Computed values

Compound, Space group, System, Method, Result
triclinic Sc3Hf4Zr4, P-1, "point defect V(Hf)⁰ (next to 2 Hf, 5 Sc and 5 Zr), supercell of 44 atoms", DFT (PBEsol), electronic DOS in a window of about ±0.4 eV centered on the Fermi energy 1.368 states/eV per atom
tetragonal AuCu5Ga2, I4/mmm, "point defect Au(Ga)⁰, supercell of 32 atoms", hybrid DFT (HSE06), electronic DOS in a window of about ±0.4 eV centered on the Fermi energy 0.236 states/eV per atom
trigonal LuAuIn, P31m, -, DFT (PBEsol), electronic DOS in a window of about ±0.4 eV centered on the Fermi energy 0.323 states/eV per atom
cubic AuCu7, Fm-3m, -, r2SCAN+SOC, electronic DOS in a window of about ±0.4 eV centered on the Fermi energy 0.304 states/eV per atom
trigonal Ta2WMoC4, P3m1, "point defect Nb(Ta) (site 1 of 2), on 1 of 8 sublattice sites", optB88-vdW, electronic DOS in a window of about ±0.4 eV centered on the Fermi energy 0.494 states/eV per atom
InAu7Ge2, I4/mmm, "Ni substituting for Au (4-fold site), 7.14% Ni", DFT (r2SCAN), electronic DOS in a window of about ±0.4 eV centered on the Fermi energy 0.369 states/eV per atom
hexagonal Ta2RhAl3, P6_3/mmc, "point defect Hf(Ta), on 1 of 12 sublattice sites", vdW-DF3-opt1, electronic DOS in a window of about ±0.4 eV centered on the Fermi energy 0.630 states/eV per atom
orthorhombic CoPt3, Pmmm, "point defect Zn(Pt) (next to 4 Co and 8 Pt), x_Zn = 16.7%", DFT (r2SCAN), electronic DOS in a window of about ±0.4 eV centered on the Fermi energy 0.798 states/eV per atom; spin polarization near the Fermi level -39.71 %; net spin magnetisation per cell 5.211 μ_B; maximum local spin moment 2.170 μ_B
orthorhombic La2RhZn3, Pmm2, "point defect Pd(Rh), on 1 of 4 sublattice sites", hybrid DFT (HSE06), electronic DOS in a window of about ±0.4 eV centered on the Fermi energy 0.617 states/eV per atom
trigonal ZrNbMoN3, P-3m1, "point defect Mo(Nb)⁰, supercell of 48 atoms", r2SCAN+SOC, electronic DOS in a window of about ±0.4 eV centered on the Fermi energy 0.395 states/eV per atom
trigonal Ti3VAl2C2, P-3m1, "point defect P(C) (site 3 of 3), x_P = 25%", rev-vdW-DF2, electronic DOS in a window of about ±0.4 eV centered on the Fermi energy 0.527 states/eV per atom
Zr2CuGe4, Cmcm, "Si substituting for Ge (site 3 of 4), 6.25% Si", OFR2, electronic DOS in a window of about ±0.4 eV centered on the Fermi energy 0.322 states/eV per atom
C16 Al2Cu, -, "point defect Ni(Al), x_Ni = 3.12%", HISS, electronic DOS in a window of about ±0.4 eV centered on the Fermi energy 0.272 states/eV per atom
orthorhombic Hf3Nb3Pd4Al6, Amm2, -, DFT (r2SCAN), electronic DOS in a window of about ±0.4 eV centered on the Fermi energy 0.536 states/eV per atom; formation energy referenced to the P-62m phases of Hf3Pd2Al3 and Nb3Pd2Al3 16.30 meV atom⁻¹
cubic HfMn4In, F-43m, "point defect Zr(Hf), on 1 of 4 sublattice sites", hybrid DFT (HSE06), electronic DOS in a window of about ±0.4 eV centered on the Fermi energy 0.457 states/eV per atom; spin polarization near the Fermi level -40.96 %; net spin magnetisation per cell 58.8 μ_B; maximum local spin moment 4.139 μ_B
Ir3Rh3Ti2, Pmmm, -, vdW-DF3-opt1, electronic DOS in a window of about ±0.4 eV centered on the Fermi energy 0.806 states/eV per atom